First-principles data

| crystal | case | functional | remark | result |
|---|---|---|---|---|
| a-Ga-Zn-O (cation ratio Ga:Zn = 1:5) | O atom (neighbours Ga at 1.80 Å (which has 4 O), Ga at 1.82 Å (4 O), Zn at 1.96 Å (4 O)), defect-free, melt-quenched sample 1, broadened by 1 eV, energy scale aligned to the experimental peak of ZnO | r²SCAN with half a core hole | not checked against measurements; a learned potential made the glass | maximum cross-section σ_max of the 1st of 2 O K-edge absorption peaks 1.02 Mb; oxygen K-edge photoabsorption cross section at peak 2 of 2 1.58 Mb |
| a-In-Zn-O (cation ratio In:Zn = 2:1) | O atom (neighbours In at 2.10 Å (which has 5 O), In at 2.11 Å (3 O), In at 2.29 Å (6 O); 2.41 Å from the defect) at an O vacancy (charge 0; the missing O was bonded to 4 In; nearest metals In at 1.7 Å, In at 2.4 Å, In at 2.5 Å, In at 2.8 Å and Zn at 3.7 Å), broadening = 1 eV, energy calibrated to expt. ZnO peak | LAK with a full core hole on r²SCAN geometries | not checked against measurements; a learned potential made the glass; includes a lasting rearrangement of the glass | maximum cross-section σ_max of the 1st of 4 O K-edge absorption peaks 0.32 Mb; oxygen K-edge photoabsorption cross section at peak 2 of 4 0.79 Mb; O K-edge XANES peak cross-section (peak 3 of 4) 0.78 Mb; O K-edge absorption cross section at the 4th of 4 peaks 0.36 Mb |